DFT results

Crystal & Space group & Functional & Remark & Result \\
\hline
Gd$_2$MgMnO$_6$ & #148 & r2SCAN+U & - & highest magnetic moment on any atom 6.86 μ_B; net magnetization 0.00 T; lowest energy among non-FM spin configurations, referenced to FM -3 meV per magnetic atom \\
Mn$_2$NI & #33 & r2SCAN+rVV10 & - & highest magnetic moment on any atom 3.66 μ_B; net magnetization 0.00 T; lowest energy among non-FM spin configurations, referenced to FM -255 meV per magnetic atom \\
CrNi$_2$B$_4$ & #131 & r2SCAN & - & highest magnetic moment on any atom 1.80 μ_B; net magnetization 0.00 T; abs(P(E$_F$)) 0.0 %; lowest energy among non-FM spin configurations, referenced to FM -70 meV per magnetic atom \\
Li2CoZrO4 & I-4m2 & r2SCAN & - & highest magnetic moment on any atom 2.49 μ_B; net magnetization 0.00 T; lowest energy among non-FM spin configurations, referenced to FM -122 meV per magnetic atom \\
Ni$_2$FeO$_4$ & #12 & r2SCAN+U & - & highest magnetic moment on any atom 3.91 μ_B; net magnetization 0.65 T; abs(P(E$_F$)) 100 %; lowest energy among non-FM spin configurations, referenced to FM -72 meV per magnetic atom \\
V$_3$Sb$_2$ & #12 & r2SCAN & - & highest magnetic moment on any atom 1.60 μ_B; net magnetization 0.24 T; abs(P(E$_F$)) 2 %; lowest energy among non-FM spin configurations, referenced to FM -46 meV per magnetic atom \\
K3MoS3 & P-62m & r2SCAN+rVV10 & - & highest magnetic moment on any atom 1.74 μ_B; net magnetization 0.00 T; lowest energy among non-FM spin configurations, referenced to FM -87.6 meV per magnetic atom \\
K3NiF6 & I4/m & r2SCAN+U & the magnetic order is undecided & highest magnetic moment on any atom 0.90 μ_B; net magnetization 0.07 T; lowest energy among non-FM spin configurations, referenced to FM 0.0 meV per magnetic atom \\
CoRh$_3$ & #221 & r2SCAN & - & highest magnetic moment on any atom 2.30 μ_B; net magnetization 0.83 T; abs(P(E$_F$)) 40 %; lowest energy among non-FM spin configurations, referenced to FM 20 meV per magnetic atom \\
MnSnF$_6$ & #225 & r2SCAN+U & - & highest magnetic moment on any atom 4.27 μ_B; net magnetization 0.00 T; lowest energy among non-FM spin configurations, referenced to FM -7 meV per magnetic atom \\
Cu$_2$Ni$_3$O$_8$ & #12 & r2SCAN & - & highest magnetic moment on any atom 0.58 μ_B; net magnetization 0.00 T; lowest energy among non-FM spin configurations, referenced to FM -52 meV per magnetic atom \\
Li$_2$HfV$_2$O$_5$ & #12 & r2SCAN & - & highest magnetic moment on any atom 1.99 μ_B; net magnetization 0.00 T; lowest energy among non-FM spin configurations, referenced to FM -287 meV per magnetic atom \\